DFT results

TiN(111) covered by a full O layer sitting where the next N layer would be, one-third H-terminated, with the O-MoO2Br* formed by O-H* + MoO2Br2 → O-MoO2Br* + HBr, H2 adsorbed, A = 0.93 nm², P = 10 Pa; transition-state theory on optB88-vdW//r2SCAN+rVV10 (remark: not checked against measurements; the reference surface relaxed to a lower form); log10 of the equilibrium fractional coverage by the intact molecule at 250 °C, ignoring reactions: -6.7
bare W(110), dimethylbis(methylcyclopentadienyl)hafnium adsorbed on a full inhibitor layer of aniline (bound by aniline → C6H6N* + ½ H2; 2.7 per nm²), less one molecule per cell,, 1.48 nm² cell; r2SCAN+rVV10 (remark: not checked against measurements); molecular adsorption energy, E(surface + molecule) − E(surface) − E(molecule): -1.19 eV
amorphous HfO2 with 6.7 OH per nm², reaction O-H* + HfCl4 → O-HfCl3* + HCl at a full inhibitor layer of octylphosphonic acid (bound by OctPO3H2 + OH* → PC8H17O3* + H* + H2O; 5.0 per nm²), 1.19 nm² cell, gas at 10 Pa; transition-state theory on rev-vdW-DF2//r2SCAN+rVV10 (remark: not checked against measurements; a surface atom is drawn up, over an unknown barrier; from a constrained structure, not a true saddle; one patch of a glass that a learned potential made; the final products' energy is unknown; the reference layer relaxed to a lower form; with estimated vibrations); log₁₀ of the net reaction rate per surface site (s⁻¹) at 150 °C, side reactions ignored: -64.7; log₁₀ of the net reaction rate per surface site (s⁻¹) at 250 °C, side reactions ignored: -52.5; log₁₀ of the net reaction rate per surface site (s⁻¹) at 350 °C, side reactions ignored: -44.3
α-cristobalite SiO2(101) with 4.9 single silanols per nm², reaction O-H* + RuCp2 → O-Ru(C5H5)* + CpH (RuCp2 = bis(cyclopentadienyl)ruthenium), 1.63 nm² cell, gas at 10 Pa; transition-state theory on optB88-vdW//r2SCAN+rVV10 (remark: r2SCAN+rVV10 missed its lab check on sticking probabilities; the product can fall back, so it assumes a further step that takes 1 s); log₁₀ of the net reaction rate per surface site (s⁻¹) at 150 °C, side reactions ignored: -15.8; log₁₀ of the net reaction rate per surface site (s⁻¹) at 250 °C, side reactions ignored: -12.8; log₁₀ of the net reaction rate per surface site (s⁻¹) at 350 °C, side reactions ignored: -9.9; log₁₀ of the net reaction rate per surface site (s⁻¹) at 450 °C, side reactions ignored: -7.9
Cu(111) (clean surface), RuO4 adsorbed on a full inhibitor layer of 1-octanethiol (bound by OctSH → C8H17S* + ½ H2; 6.1 per nm²), less one molecule per cell,, slab cell with a surface area of 1.48 nm²; transition-state theory on r2SCAN+rVV10 (remark: not checked against measurements; with estimated vibrations); Arrhenius E_des for intact molecular desorption at 250 °C: 3.17 eV; log10 of the pre-exponential factor for molecular desorption in s⁻¹ at 250 °C: 17.0; log10 of the molecular desorption rate constant in s⁻¹ at 150 °C: -20.7; log10 of the molecular desorption rate constant in s⁻¹ at 250 °C: -13.5; log10 of the molecular desorption rate constant in s⁻¹ at 350 °C: -8.6
Ru(0001) (clean surface), reaction Ru(tmm)(CO)3 → Ru(tmm)(CO)2* + CO* (Ru(tmm)(CO)3 = tricarbonyl(trimethylenemethane)ruthenium) at a full inhibitor layer of phenol (bound by phenol → C6H5O* + ½ H2; 2.5 per nm²), less one molecule per cell,, A = 1.57 nm², P = 10 Pa; transition-state theory on r2SCAN+rVV10 (remark: not checked against measurements; the product can fall back, so it assumes a further step that takes 1 s; with estimated vibrations); log₁₀ of the net reaction rate per surface site (s⁻¹) at 150 °C, side reactions ignored: -2.5; log₁₀ of the net reaction rate per surface site (s⁻¹) at 250 °C, side reactions ignored: -2.0; log₁₀ of the net reaction rate per surface site (s⁻¹) at 350 °C, side reactions ignored: -1.7